| crystal | symmetry | theory | result |
|---|---|---|---|
| HfPtNiZn | Imm2, no. 44 | DFT (PBEsol) | density of states within about 0.4 eV of the Fermi energy 0.589 states/eV per atom |
| Ta3Hg | Pm-3n, no. 223 | rev-vdW-DF2 | density of states within about 0.2 eV of the Fermi energy 1.577 states/eV per atom |